- charge-compensated Gd-doped HfO2, space group Pbcn (No. 60), 6.25% cation-site doping, 1.56% of O sites vacant, Hf30Gd2O63 SQS supercell, one configuration, matched to the polar phase's (111) plane at +2% biaxial strain, own lowest-energy orientation: r²SCAN+rVV10 cell volume per cation 35.91 Å3, mean of the two in-plane normal stresses (positive in tension) 3.5 GPa
- cation-anion co-doped bulk Al0.75Sc0.25N in the graphite-like hexagonal phase (sheets held planar, Si replacing 2.08% of cations and C replacing 2.08% of anions), fully relaxed Al35Sc12SiCN47 supercell, one special quasi-random structure: r²SCAN+rVV10 cell volume per cation 21.20 Å3, axial ratio c/a 1.259